At the r2SCAN+rVV10 level, KLi2SbI6 (space group R-3) shows a K 3p orbital occupancy per atom of 6.0, a centroid of the occupied K 3p PDOS (E_VBM = 0) of -13.16 eV, a Sb 5s orbital occupancy per atom of 2.0, a centroid of the occupied Sb 5s PDOS (E_VBM = 0) of -7.90 eV, a Sb 5p orbital occupancy per atom of 2.4 and an I 5p orbital occupancy per atom of 5.5. According to r2SCAN+U, Ba5Mn4O21Y8 (space group I4/m) has an O 2p orbital occupancy per atom of 5.1 and a centroid of the occupied O 2p PDOS (E_VBM = 0) of -3.33 eV. According to DFT (r2SCAN), Cu2PdZn5 (space group I4/mmm) has a Pd 4d orbital occupancy per atom of 9.6, a Pd 4d-band center vs. EF (occupied states) of -3.60 eV, a Cu 3d orbital occupancy per atom of 9.8, a Cu 3d-band center vs. EF (occupied states) of -3.48 eV, a Zn 3d orbital occupancy per atom of 10 and a Zn 3d-band center vs. EF (occupied states) of -7.83 eV. According to r2SCAN+rVV10, As2PdRb4S8 (space group P-1) has an As 4p orbital occupancy per atom of 2.7, a S 3p orbital occupancy per atom of 4.7 and a centroid of the occupied S 3p PDOS (E_VBM = 0) of -2.00 eV. According to r2SCAN+U, CaF5V (space group P2_1/c) has a V 3d orbital occupancy per atom of 2.9, a centroid of the occupied V 3d PDOS (E_VBM = 0) of -2.26 eV, a F 2p orbital occupancy per atom of 5.7 and a centroid of the occupied F 2p PDOS (E_VBM = 0) of -4.69 eV. According to DFT (r2SCAN), Ge2IrMg4Pt (space group P-6m2) has a Ge 4p orbital occupancy per atom of 3.5 and a Ge 4p-band center vs. EF (occupied states) of -3.83 eV. At the DFT (r2SCAN) level, Ru5AuAl6 (space group Immm) shows a Ru 4d orbital occupancy per atom of 7.7, a Ru 4d-band center vs. EF (occupied states) of -2.10 eV, an Au 5d orbital occupancy per atom of 9.5, an Au 5d-band center vs. EF (occupied states) of -5.93 eV, an Al 3p orbital occupancy per atom of 2.0 and an Al 3p-band center vs. EF (occupied states) of -3.93 eV. According to r2SCAN+U+rVV10, C4H14N2O10Te2V2 (space group P2_1/c) has a Te 5p orbital occupancy per atom of 1.8 and a centroid of the occupied Te 5p PDOS (E_VBM = 0) of -4.11 eV. According to DFT (r2SCAN), Sc6Se4Sn (space group Cmcm) has a Sc 3d orbital occupancy per atom of 1.9, a Sc 3d-band center vs. EF (occupied states) of -2.41 eV, a Sn 5s orbital occupancy per atom of 1.4, a Sn 5s-band center vs. EF (occupied states) of -7.78 eV, a Sn 5p orbital occupancy per atom of 3.4 and a Sn 5p-band center vs. EF (occupied states) of -2.35 eV. At the DFT (r2SCAN) level, AsClF3Rb (space group P-1) shows a Rb 4p orbital occupancy per atom of 6.0, a centroid of the occupied Rb 4p PDOS (E_VBM = 0) of -8.52 eV, an As 4s orbital occupancy per atom of 1.6, a centroid of the occupied As 4s PDOS (E_VBM = 0) of -7.29 eV, an As 4p orbital occupancy per atom of 1.4 and a centroid of the occupied As 4p PDOS (E_VBM = 0) of -4.54 eV. According to DFT (r2SCAN), Zr3Co2NiAl3 (space group P-62m) has a Zr 4d orbital occupancy per atom of 3.1, a Zr 4d-band center vs. EF (occupied states) of -2.19 eV, a Co 3d orbital occupancy per atom of 7.8, a Co 3d-band center vs. EF (occupied states) of -2.00 eV, a Ni 3d orbital occupancy per atom of 8.9 and a Ni 3d-band center vs. EF (occupied states) of -2.28 eV. According to DFT (r2SCAN), Pb2TcF8 (space group C2/m) has a F 2p orbital occupancy per atom of 5.6 and a centroid of the occupied F 2p PDOS (E_VBM = 0) of -3.88 eV. At the DFT (r2SCAN) level, Ti3V (space group Fm-3m) shows a Ti 3d orbital occupancy per atom of 3.0, a Ti 3d-band center vs. EF (occupied states) of -1.06 eV, a V 3d orbital occupancy per atom of 3.9 and a V 3d-band center vs. EF (occupied states) of -1.23 eV. At the DFT (r2SCAN) level, Dy2SnS5 (space group Pbam) shows a Dy 5d orbital occupancy per atom of 1.8, a Sn 5s orbital occupancy per atom of 1.2, a centroid of the occupied Sn 5s PDOS (E_VBM = 0) of -8.21 eV, a Sn 5p orbital occupancy per atom of 2.0, a S 3p orbital occupancy per atom of 4.7 and a centroid of the occupied S 3p PDOS (E_VBM = 0) of -2.64 eV. According to DFT (r2SCAN), AgGe4Pd3Y2 (space group P-4m2) has an Y 4d orbital occupancy per atom of 2.0, an Y 4d-band center vs. EF (occupied states) of -2.38 eV, a Pd 4d orbital occupancy per atom of 9.2, a Pd 4d-band center vs. EF (occupied states) of -3.81 eV, an Ag 4d orbital occupancy per atom of 9.7 and an Ag 4d-band center vs. EF (occupied states) of -5.46 eV. According to r2SCAN+rVV10, ordered MgI0.5Cl1.5 (space group P-3m1) has an I 5p orbital occupancy per atom of 5.6, a centroid of the occupied I 5p PDOS (E_VBM = 0) of -0.61 eV, a Cl 3p orbital occupancy per atom of 5.7 and a centroid of the occupied Cl 3p PDOS (E_VBM = 0) of -2.38 eV.